Computed values

We ran r2SCAN meta-GGA on monoclinic CoPtNi2Si4 in Pm (uniaxial ε_[001] = +2%, ε⊥ = 0) and found that its density of electronic states g(E) within roughly 0.2 eV on either side of the Fermi level is 0.274 states/eV per atom, its E(ε) − E(0) is 4.395 meV per atom and its axial stress under uniaxial loading (tensile positive) is 5.675 GPa.
When TlCuMnN2 in P-4m2 is calculated with BLYP, the density of electronic states g(E) within roughly 0.2 eV on either side of the Fermi level is 0.446 states/eV per atom, the spin polarisation near the Fermi level is 54.22 % and the highest spin moment of any atom is 3.038 μ_B.
When monoclinic NbPtS4 in C2/m (at 0.5 GPa) is calculated with PBE+D3(BJ), the density of electronic states g(E) within roughly 0.2 eV on either side of the Fermi level is 0.617 states/eV per atom.
We ran DFT-LDA on orthorhombic WRe in Cmmm and found that its density of electronic states g(E) within roughly 0.2 eV on either side of the Fermi level is 0.867 states/eV per atom and its average Fermi velocity is 6.781 10⁵ m/s.
We ran optB88-vdW on hexagonal ReWS2Se2 in P-6m2 and found that its density of electronic states g(E) within roughly 0.2 eV on either side of the Fermi level is 0.492 states/eV per atom, its spin polarisation near the Fermi level is 3.64 % and its highest spin moment of any atom is 0.243 μ_B.
We ran LDA+SOC on hexagonal InPb2N in P6_3/mmc and found that its density of electronic states g(E) within roughly 0.2 eV on either side of the Fermi level is 0.466 states/eV per atom.
When rhombohedral CoNi3Si4 in R3 (uniaxial ε_[0001] = +2%, ε⊥ = 0) is calculated with DFT-LDA, the density of electronic states g(E) within roughly 0.2 eV on either side of the Fermi level is 0.289 states/eV per atom, the E(ε) − E(0) is 4.509 meV per atom and the axial stress under uniaxial loading (tensile positive) is 6.459 GPa.
When Si3C in R3m (at 5 GPa) is calculated with DFT (PBEsol), the density of electronic states g(E) within roughly 0.2 eV on either side of the Fermi level is 0.235 states/eV per atom and the average Fermi velocity is 8.788 10⁵ m/s.
We ran DFT (PBEsol) on tetragonal Ag4VO4 in I-4 ((100) plane strained biaxially by +0.5%) (remark: doubtful) and found that its density of electronic states g(E) within roughly 0.2 eV on either side of the Fermi level is 0.226 states/eV per atom.
When hcp Li in P63/mmc (+5.4% shear strain between [11-20] and [1-100]) is calculated with r2SCAN meta-GGA, the density of electronic states g(E) within roughly 0.2 eV on either side of the Fermi level is 0.449 states/eV per atom, the average Fermi velocity is 8.467 10⁵ m/s, the E(ε) − E(0) is 1.614 meV per atom and the shear component of the stress tensor is 0.381 GPa.
When orthorhombic PbSi2CGe2 in Imm2 (cell parameters taken from SnSi2CGe2) is calculated with DFT (PBEsol), the density of electronic states g(E) within roughly 0.2 eV on either side of the Fermi level is 0.282 states/eV per atom.
We ran DFT-LDA on monoclinic SnSi3C2Ge2 in Cm ((010) plane strained biaxially by -0.5%) and found that its density of electronic states g(E) within roughly 0.2 eV on either side of the Fermi level is 0.257 states/eV per atom.